DFT results

With r2SCAN, we obtain for orthorhombic GaAuSe₂ (010) (space group Pna2₁) (8.5 Å film) a conduction band minimum below the vacuum level of 3.66 eV.

With rMS-RPBEl, we obtain for the (110) surface of Sc3AgIn2 (space group P4/mmm) (9.5 Å film) (remark: doubtful) an electronic density of states near the Fermi level (within about 0.2 eV) of 0.907 states/eV per atom.

With HSEsol, we obtain for orthorhombic GaIn₂Rh₂La₃ (space group Amm2) a calculated E_gap of 0.00 eV.

With r2SCAN, we obtain for scheelite VScO₄ (101) (4.4 Å film) a γ_surf of 0.59 J/m^2.

Calculations on a neutral Cu vacancy (site 2 of 2) in La2Cu3Ge (space group Fmmm) (36-atom cell, from the pure elements) with r²SCAN+SOC (remark: doubtful: it includes the strain energy of another functional's geometry) yield a defect formation enthalpy ΔH_f of 0.84 eV.

With MACE-MPA-0 (machine-learned potential), we obtain for Co3Pt3Ni (space group R3m) a G_H of 88.16 GPa, a Hill-averaged Young's modulus of 234.1 GPa, an elastic stiffness coefficient c11 of 390.5 GPa, an elastic stiffness coefficient c12 of 175.4 GPa, an elastic stiffness coefficient c13 of 143.4 GPa and an elastic stiffness coefficient c33 of 343.1 GPa.

Calculations on a neutral platinum-on-nickel antisite in hexagonal Ni₂Pt₃Ba (space group P6/mmm) (36-atom cell) with r2SCAN yield an electronic density of states near the Fermi level (within about 0.4 eV) of 0.917 states/eV per atom.

Calculations on tetragonal Rh₂MnTi (110) (space group P4/mmm) (8.7 Å film) with SevenNet-l3i5 (machine-learned potential) yield a γ_surf of 1.49 J/m^2.

With PBEsol, we obtain for orthorhombic TiBa₂S₃Se (space group Immm) (remark: without LO-TO splitting) an ω_max(Γ) of 325 cm^-1.

With PBEsol+DMFT, we obtain for an indium atom occupying a gallium lattice site in tetragonal GaCo₂Ir₂Mn₂Si (space group P-4m2) (1 in 4) a largest local d moment surviving at long times in the paramagnet of 3.650 Bohr magnetons and a max. d-shell μ_inst of 3.793 Bohr magnetons.

With LDA, we obtain for beta-PtO₂ (110) (space group Pnnm) (15.9 Å film) (remark: doubtful: it includes the strain energy of another functional's geometry) a γ_surf of 1.52 J/m^2.

With PBEsol, we obtain for orthorhombic AlLaGe₂ (space group Cmcm) (remark: without LO-TO splitting) an ω_max(Γ) of 327 cm^-1.